DFT results

Within r²SCAN, IrNiSn4(101) surface (P4/mmm, No. 123) (film thickness 3.6 Å) is found to have a surface energy per unit area of 0.81 J/m².
Within r²SCAN, ordered In0.6Ga0.4Te(100) surface (I4/mmm, No. 139) (film thickness 8.6 Å) is found to have a surface energy per unit area of 0.25 J/m².
Within revTPSS, ordered PbSe0.5Te0.5(110) surface (P2/m, No. 10) (film thickness 11.5 Å) (remark: doubtful: it includes the strain energy of another functional's geometry) is found to have a surface energy per unit area of 0.39 J/m².
The (001) surface of ScPdAg (Cmcm) (10.7 Å film) was studied in HSE06 (remark: doubtful: it includes the strain energy of another functional's geometry), where its surface energy per unit area equals 1.35 J/m².
Within r²SCAN, ScPdCu(100) surface (Cmcm, No. 63) (film thickness 6.4 Å) is found to have a surface energy per unit area of 1.54 J/m².
SrGeV2O8(100) surface (C2/m, No. 12) (film thickness 8.4 Å) was studied in PBEsol, where its surface energy per unit area equals 1.74 J/m².
Within MACE-MPA-0 (machine-learned potential), SrAgZnSi2(100) surface (I-4m2, No. 119) (film thickness 4.3 Å) is found to have a surface energy per unit area of 0.87 J/m².
The (11-20) surface of In2Ga3PSb4 (R3m) (4.3 Å film) was studied in HSE06 (remark: doubtful: it includes the strain energy of another functional's geometry), where its surface energy per unit area equals 0.32 J/m².
CaNiGa2(001) surface (Cmcm, No. 63) (film thickness 13.8 Å) was studied in HSE06 (remark: doubtful: it includes the strain energy of another functional's geometry), where its surface energy per unit area equals 1.26 J/m².
The (100) surface of InAl2P2Sb (I-4m2) (4.1 Å film) was studied in PET-OMAD-S (machine-learned potential), where its surface energy per unit area equals 0.62 J/m².
Within r²SCAN, orthorhombic PtSi(001) surface (Pnma, No. 62) (film thickness 5.9 Å) is found to have a surface energy per unit area of 1.58 J/m².
Within WC, La6CO5(010) surface (C2/m, No. 12) (film thickness 10.9 Å) (remark: doubtful: it includes the strain energy of another functional's geometry) is found to have a surface energy per unit area of 1.37 J/m².